Calculated properties

According to RPBE on r²SCAN geometries, dissolved Na in HfN (Fm-3m) (rich limits set by the pure elements or spontaneous vacancies, ignoring other compounds) (remark: the same calculation in r2SCAN missed its lab check) has an activation energy for Hf-vacancy-mediated diffusion at equilibrium under Hf-rich conditions, referenced to the most stable site of 4.66 eV and an activation energy for Hf-vacancy-mediated diffusion at equilibrium under N-rich conditions, referenced to the most stable site of 3.90 eV.